Simulation summary

## CaO(100)/AlN(10-10) interface
r²SCAN+rVV10 results
separation work: 1.33 J/m2
shortest interfacial contact distance: 1.91 Å
potential step due to the interface dipole: -2.60 eV

## Ti(0001)/PrB₆(111) interface
r²SCAN+rVV10 results
separation work: 4.17 J/m2
shortest interfacial contact distance: 2.39 Å
contact potential Vc: 0.633 eV